First-principles data

With r2SCAN, we obtain for an O atom (bonded to 1 In, 1 Ga and 2 Zn; 3.46 Å from the defect) at an O vacancy (charge 0; the missing O was bonded to 2 Ga and 1 Zn; nearest metals Ga at 1.3 Å, Ga at 1.7 Å, Zn at 2.3 Å, Ga at 3.1 Å and Zn at 3.1 Å) in amorphous In-Ga-Zn-O (In:Ga:Zn = 1:3:6) (remark: not checked against measurements; a learned potential made the glass; with the core hole its sign may differ) an initial-state O 1s binding-energy shift (relative to its element's mean in the defect-free film) of 0.27 eV and an initial-state O 1s binding-energy shift (relative to the same atom without the defect) of -0.10 eV.
Calculations on a Ga atom (neighbours O at 1.90, 2.01, 2.01, 2.05 and 2.18 Å; H at 1.73 Å; nearest metal Ga at 2.96 Å; 1.73 Å from the defect) at an O vacancy holding one H (charge 0; as H on metal; the missing O was bonded to 3 Ga; nearest metals Ga at 2.2 Å, Ga at 2.4 Å, Ga at 2.6 Å, Ga at 3.1 Å and Ga at 3.3 Å) in amorphous Ga2O3 with r2SCAN (remark: a learned potential made the glass; this form is never the stable one in HSE06) yield a net s spin on the atom (in its PAW sphere) of 0.002 electrons, a net p spin on the atom (in its PAW sphere) of 0.002 electrons and a net d spin on the atom (in its PAW sphere) of 0.002 electrons.
With HSE06, we obtain for interstitial Br in monoclinic HfO2 (P21/c) (in the lowest form on its migration path) (remark: a rival form or path lies close; not checked against measurements) a lowest principal value of the elastic dipole (positive if it expands the crystal) (charge +1, Fermi level at the valence band top) of 9.9 eV, a middle principal value of the elastic dipole (positive if it expands the crystal) (charge +1, Fermi level at the valence band top) of 20.7 eV and a highest principal value of the elastic dipole (positive if it expands the crystal) (charge +1, Fermi level at the valence band top) of 38.0 eV.
Calculations on an O atom (bonded to 2 In and 1 Ga; 3.38 Å from the defect) at interstitial H (charge -1; as H on metal; nearest metals In at 1.8 Å, In at 2.0 Å, Ga at 2.8 Å, In at 3.0 Å and Ga at 3.1 Å) in indium gallium oxide (amorphous, 3 In per 1 Ga) with HSE06 on r²SCAN geometries (remark: such values missed their lab check; a learned potential made the glass; usually not the lowest form at this charge) yield a quadrupole coupling C_Q of ¹⁷O of 4.18 MHz.
With transition-state theory on optB88-vdW//r²SCAN+rVV10, we obtain for the reaction N-H* + PH2(tBu) → N-PH2* + isobutane (PH2(tBu) = (tert-butyl)phosphine) on amorphous Si2N2O (1.7 NH2/nm², 3.4 OH/nm², 3.4 NH/nm²) (1.18 nm² surface unit cell, gas-phase pressure of 10 Pa) (remark: r2SCAN+rVV10 missed its lab check on sticking probabilities; its edge-sharing tetrahedra may be unusually reactive; one patch of a glass that a learned potential made; the slab has a lower form; with estimated vibrations) a log10 of the net rate per site in s⁻¹, ignoring competing reactions (150 °C) of -30.0, a log10 of the net rate per site in s⁻¹, ignoring competing reactions (250 °C) of -24.4, a log10 of the net rate per site in s⁻¹, ignoring competing reactions (350 °C) of -20.5 and a log10 of the net rate per site in s⁻¹, ignoring competing reactions (450 °C) of -17.7.
Calculations on the gas-phase ion-pair formation e⁻ + GeH3(SiMe3) → GeH2(SiMe3)⁺ + H⁻ + e⁻ with CCSD(T)//ωB97X-D3(BJ) (remark: not checked against measurements) yield a thermochemical threshold energy at 0 K of 9.72 eV.
Calculations on an O atom (bonded to 2 In and 1 Zn; 3.59 Å from the defect) at an O vacancy (charge 0; the missing O was bonded to 2 In and 1 Zn; nearest metals In at 1.8 Å, In at 1.9 Å, Zn at 2.0 Å, Ga at 3.0 Å and Zn at 3.4 Å) in amorphous InGaZnO4 (cooled at 3 K/ps) with LAK on r²SCAN geometries (remark: such values missed their lab check; a learned potential made the glass; the sign means little, as η is near 1) yield a quadrupole coupling C_Q of ¹⁷O of 4.47 MHz.
Calculations on the reaction Al(CH3CH(CH2)CH3)3* + IrCl(CO)3* → Al(CH3CH(CH2)CH3)3Cl* + Ir(CO)3* on Al/Ir-terminated IrAl(110) with harmonic transition-state theory on optB88-vdW//rev-vdW-DF2 (remark: the same calculation in rev-vdW-DF2 missed its lab check on barriers; only an estimate, as no saddle converged) yield a log10 of the forward rate constant in s⁻¹ (200 °C, per site at unit coverages) of 10.6, a log10 of the forward rate constant in s⁻¹ (300 °C, per site at unit coverages) of 10.9 and a log10 of the forward rate constant in s⁻¹ (400 °C, per site at unit coverages) of 11.1.
Calculations on Pt on Al's site paired with one Al vacancy in PtAl (P213) with PBEsol (remark: not checked against measurements) yield a binding energy (positive if they attract) (Al vacancy and Pt on Al's site) of 0.29 eV.
Calculations on Pt2CuIn (P4/mmm, #123) (J ⟂ [10-1] within the (111) surface plane, single crystal, Fuchs-Sondheimer-type diffuse surfaces with p = 0) with r²SCAN + a Boltzmann size-effect model (remark: not checked against measurements; its bulk resistivity comes from a calculation that missed its lab check) yield a thin-film resistivity at 295 K (5 nm thick) of 24.0 μΩ cm, a thin-film resistivity at 295 K (10 nm thick) of 16.8 μΩ cm and a thin-film resistivity at 295 K (20 nm thick) of 12.6 μΩ cm.
With r²SCAN+rVV10, we obtain for TiCl4 adsorbed on bare rutile TiO2(110) (coverage 0.87 per nm², intact) (remark: at best metastable, as a reacted form is lower in r2SCAN+rVV10) a deformation energy of the surface of 0.04 eV, a deformation energy of the adsorbate of 0.02 eV, an interaction energy of the deformed adsorbate and surface of -0.83 eV, a nonlocal dispersion term of the adsorption energy of -0.43 eV, a zero-point energy change on adsorption of 0.02 eV and a highest harmonic wavenumber of the adsorbate of 515 cm-1.
With DD-PBE0 + transition-state theory with r²SCAN prefactors, we obtain for interstitial H in amorphous In-Ga-Zn-O with an In:Ga:Zn atomic ratio of 1:1:2 (N = 162 atoms, sample 1) (remark: a learned potential made the glass; the activation energy is too high, to judge by measurements) an activation energy of the defect's diffusivity (charge +1, 100 to 400 °C) of 1.21 eV and a log10 of the diffusivity's Arrhenius prefactor in cm²/s (charge +1, 100 to 400 °C) of -1.6.
Calculations on intact adsorbed ZrCp(NMe2)3 on bare Rh(111) (coverage 1.01 per nm²) with r²SCAN on r²SCAN+rVV10 geometries yield a work function with the adsorbate of 3.27 eV.
With r²SCAN ΔSCF on r²SCAN+rVV10 geometries, we obtain for a Cl atom (bonded to Al of the surface) of reacted HCl (split into Cl (on Al) and H (on O)) on Al2O3 (amorphous, bare surface) (coverage 0.90 × 10¹⁴ cm⁻²) (remark: not checked against measurements; one small patch, and a learned potential made the glass; other products may be lower) a core-level Cl 2p3/2 binding-energy shift (relative to Cl bonded to H in gaseous HCl) of -3.00 eV, an initial-state part of the Cl 2p3/2 shift (relative to Cl bonded to H in gaseous HCl) of -1.30 eV and a final-state (screening) part of the Cl 2p3/2 shift (relative to Cl bonded to H in gaseous HCl) of -1.70 eV.
Calculations on amorphous ternary In-Zn-O oxide, In:Zn = 1:5 by atom count with r2SCAN (remark: a learned potential made the glass) yield a share of O atoms with coordination number 3 of 6 %, a share of O atoms with coordination number 4 of 89 % and a share of O atoms with coordination number 5 of 5 %.
With RPBE//r²SCAN+rVV10, we obtain for the reaction SiCl2(g) + H* → SiHCl2* (insertion in a surface bond) at a surface Si atom on H-terminated Si(001)-(2×1) under +1.5% biaxial strain (cell cross-section 2.44 nm² parallel to the surface) (remark: not checked against measurements) an adsorption energy before reaction (negative if bound) of 0.25 eV and a reaction energy (from the separated reactants to the product) of -1.09 eV.